Calculated properties

r²SCAN predicts that Al₃BN₄ (Pmn2₁, no. 31) has a density of 3.35 g/cm³, an energy above competing phases of 172 meV/atom and a cohesive energy of 5.91 eV/atom.
r²SCAN gives AlPdTi (P6̄2m, no. 189) a density of 6.44 g/cm³, a cohesive energy of 4.80 eV/atom and a states at Fermi level of 0.27 per eV per atom.
r²SCAN gives CaGeF₆ (P4₂/mcm, no. 132) a density of 3.89 g/cm³, an energy above competing phases of 25 meV/atom and a cohesive energy of 4.68 eV/atom.
r²SCAN predicts that K3Au3BiSb (R3m) has a density of 6.96 g/cm³, an energy above competing phases of 0 meV/atom and a cohesive energy of 2.70 eV/atom.
r²SCAN gives CeB12 (Fm-3m) a density of 4.19 g/cm³, an energy above competing phases of 48 meV/atom, a cohesive energy of 6.28 eV/atom and a states at Fermi level of 0.24 per eV per atom.
r²SCAN+rVV10 predicts that TaCS (P3̄m1, no. 164) has a density of 8.17 g/cm³, an energy above competing phases of 485 meV/atom, a cohesive energy of 6.79 eV/atom and a states at Fermi level of 0.17 per eV per atom.
r²SCAN+rVV10 predicts that AuRbS₂ (P4/mbm, no. 127) has a density of 5.56 g/cm³, an energy above competing phases of -30 meV/atom and a cohesive energy of 3.40 eV/atom.
PBE predicts that RhGdS₂ (P4/mmm, no. 123) has a density of 6.94 g/cm³, an energy above competing phases of 270 meV/atom, a cohesive energy of 5.04 eV/atom and a states at Fermi level of 0.68 per eV per atom.
r²SCAN predicts that Fe₂MnSr₃O₈ (P4/mmm, no. 123) has a density of 5.42 g/cm³, a cohesive energy of 5.36 eV/atom and a states at Fermi level of 0.06 per eV per atom.
r²SCAN predicts that AuGd (Pnma, no. 62) has a density of 12.01 g/cm³, an energy above competing phases of 8 meV/atom, a cohesive energy of 4.60 eV/atom and a states at Fermi level of 0.65 per eV per atom.
r²SCAN gives BeCoSi (I4mm, no. 107) a density of 5.47 g/cm³, an energy above competing phases of 25 meV/atom, a cohesive energy of 4.72 eV/atom and a states at Fermi level of 0.67 per eV per atom.
PBE gives Lu2BiO4I (Cmcm) a density of 9.16 g/cm³, an energy above competing phases of 168 meV/atom and a cohesive energy of 5.48 eV/atom.